DFT results

According to r2SCAN on HSE06 geometries, Sc on Al's site next to Zr on Al's site in wurtzite AlN (P63mc) (charge -1, spin 1, about Cs symmetry, nucleus: Al with 4 N at 1.83 to 1.90 Å, 3.24 Å from the atom with the most spin, mean of 2 alike) has a net spin on the atom (in its Voronoi cell) of 0.011 electrons.